First-principles data

According to PBEsol on HSE06 geometries, W on In's site in InGaZnO4 [P2/m] (Ga and Zn ordered in rows, charge +1, spin 1, on the In site with 6 O at a mean 2.19 Å, about C2h symmetry, nucleus: W with 6 O at 2.02 to 2.13 Å, part of the defect and with the most spin) (remark: transition-metal guests' couplings missed their lab check; sensitive to the k-mesh; rough, as it's sensitive to the k-mesh; the orbital term is left out, and may be large; the isotropic part lacks core polarization) has an axial part b of the tungsten-183 hyperfine interaction (A∥ = a$_{iso}$ + 2b) of 15.2 MHz.
According to r²SCAN on HSE06 geometries, the W$_{\mathrm{i}}$ defect in GaAs (charge +3, spin 3/2, about Td symmetry, nucleus: W with 4 Ga at 2.69 to 2.70 Å and 6 As at 2.80 to 2.81 Å, part of the defect and with the most spin) (remark: transition-metal guests' couplings missed their lab check; the orbital term is left out, and may be large; the isotropic part lacks core polarization; in a test radical the isotropic part was over 25% off the all-electron value) has an axial part b of the tungsten-183 hyperfine interaction (A∥ = a$_{iso}$ + 2b) of 0.00 MHz.
At the r²SCAN on HSE06 geometries level, the W$_{\mathrm{Hf}}$–H$_{\mathrm{i}}$ complex in HfZrO$_{4}$ [Pc] (polar orthorhombic phase, Hf and Zr in alternate (001) planes, charge 0, spin 1/2, about C1 symmetry, nucleus: W with 1 H at 1.65 Å and 7 O at 2.05 to 2.22 Å, part of the defect and with the most spin) (remark: transition-metal guests' couplings missed their lab check; the orbital term is left out, and may be large; the isotropic part lacks core polarization; in a test radical the isotropic part was over 25% off the all-electron value) shows an axial part b of the tungsten-183 hyperfine interaction (A∥ = a$_{iso}$ + 2b) of -30.2 MHz.